{"compound": "(011) twin boundary in C54 TiSi₂", "system": "in the a<b<c setting", "method": "RPBE", "remark": "not checked against measurements", "grain boundary energy per unit area [J m⁻²]": 0.303}
{"compound": "niobium metal", "space_group": "Im-3m", "system": "ledge along [1-11] on the (110)-oriented surface, no reconstruction, monolayer-high, from the (6 5 -1) vicinal surface with 14.8 Å wide terraces", "method": "RPBE on rescaled PBEsol geometries", "remark": "the same calculation in r2SCAN+rVV10 missed its lab check", "step formation energy E_step per unit cell along the step [meV]": 378, "step formation energy β per unit length [meV/Å]": 130.8}
{"compound": "wet-etch step in which aqueous OH⁻ breaks the Ga-As bond of the GaAs cluster model Ga(OH)₂(H₂O)-AsH₂", "system": "4 more waters included explicitly, 1 mol dm⁻³ etchant, proceeds by hydrolysis", "method": "ωB97M-V/C-PCM//B3LYP-D4", "remark": "this method missed its lab check; includes the metal's uptake of water; the metal may hold too few waters", "Gibbs free energy of association of the separated reactants into the reactant complex at 25 °C [kJ/mol]": -69.7, "Gibbs energy of the intermediate relative to the separated reactants (with the bond broken and no new group other than water on the metal, 25 °C) [kJ/mol]": 2.6, "Gibbs free energy change from the isolated reactants to the second transition state (hydrogen transfer) at 25 °C [kJ/mol]": 6.0, "free energy of the product complex with respect to the isolated reactants at 25 °C [kJ/mol]": -55.0}
{"compound": "gaseous PO", "system": "name: phosphorus monoxide", "method": "ωB97M-V//ωB97X-D3(BJ)", "P 3p character of the excess-electron orbital in the relaxed anion [%]": 72, "O 2p character of the excess-electron orbital in the relaxed anion [%]": 23, "share of the attached electron's orbital in the relaxed anion not accounted for by the isolated atoms' occupied shells [%]": 5, "r_rms of the extra electron's orbital in the relaxed anion [Å]": 1.8}
{"compound": "monoclinic HfO2", "space_group": "P21/c", "system": "interstitial Mo, charge +3, spin 1/2, about C1 symmetry, nucleus: O with 1 Mo at 2.04 Å and 3 Hf at 2.17 to 2.18 Å, 2.04 Å from the atom with the most spin", "method": "r²SCAN on HSE06 geometries", "remark": "in a test radical the isotropic part was over 25% off the all-electron value", "isotropic ¹⁷O hyperfine constant A_iso [MHz]": -5.04, "¹⁷O dipolar hyperfine coupling T (A∥ = a_iso + 2T) [MHz]": -7.89}
{"compound": "SiO₂ glass of ordinary density modelled by the bond-switching method", "system": "reaction Si-O + HF → Si-F + H-O of one molecule with one Si-O bond, one representative site, d(Si–O) = 1.62 Å, ∠Si–O–Si = 157°, attacked Si bound to 4 O, leaving O to 2 Si", "method": "rev-vdW-DF2 on r²SCAN+rVV10 geometries", "remark": "the same calculation in r2SCAN+rVV10 missed its lab check on reaction energies; the glass is a bond-switching model", "ΔE_rxn (vs. free molecule + empty glass, negative = favourable) [eV]": 0.14}
{"compound": "P4mm PbTiO₃(001) ferroelectric capacitor with SrO-terminated SrRuO₃(001) top and bottom electrodes in short circuit", "system": "17 cation planes thick, ending in TiO2, at -1% biaxial strain, cubic perovskite SrRuO3 strained to fit the film, abrupt single-domain model, at the interface that the polarization points toward", "method": "r²SCAN+rVV10", "remark": "not checked against measurements", "2D density of Ti(film)···Sr(electrode) close contacts [per nm²]": 27.1, "shortest contact distance between film Ti and electrode Sr atoms [Å]": 3.40, "mean contact distance between the film's titanium and the electrode's strontium atoms [Å]": 3.40, "2D density of Pb(film)···Sr(electrode) close contacts [per nm²]": 6.8, "shortest contact distance between film Pb and electrode Sr atoms [Å]": 4.03, "mean contact distance between the film's lead and the electrode's strontium atoms [Å]": 4.03}
{"compound": "gas-phase TiF₂Cl₂ fragmenting into TiF₂Cl and atomic chlorine", "method": "B2GP-PLYP-D3(BJ)//ωB97X-D3(BJ)", "remark": "not checked against measurements", "bond dissociation energy at 0 K [eV]": 4.00}